Simulation summary

Q: What does PET-OMat-S (machine-learned potential) give for orthorhombic ordered Zn<sub>0.5</sub>Cd<sub>0.5</sub>S<sub>0.5</sub>Se<sub>0.5</sub> in I2<sub>1</sub>2<sub>1</sub>2<sub>1</sub>?
A: The ΔH<sub>mix</sub> relative to Cd<sub>2</sub>SSe (P-4m2) and Zn<sub>2</sub>SSe (P-4m2) is 6.181 meV/atom.

Task: estimate the Stillinger-Weber (force field) result for orthorhombic ordered Zn<sub>0.25</sub>Cd<sub>0.75</sub>S<sub>0.5</sub>Se<sub>0.5</sub> in Fmm2.
Answer: ΔH<sub>mix</sub> relative to Cd<sub>2</sub>SSe (P-4m2) and Zn<sub>2</sub>SSe (P-4m2) 9.567 meV/atom